First-principles data

AgAuNbTaSc2 (space group Cm), 1:1 superlattice by SevenNet-0 (machine-learned potential) → K0 111 GPa
zinc-blende aluminium phosphide by PBE+D3(BJ) → K0 89 GPa [experiment: bulk modulus 95 GPa]